Computed values

formula; symmetry; system; method; softest optical mode frequency at q = 0 (negative if unstable) [1/cm]
cubic MgZnIn2F6; Fm-3m; -; vdW-DF3-opt1; 59.02
ThSi2-type YSi2; -; -1.5% [100] uniaxial strain; DFT-HSE06; 102.8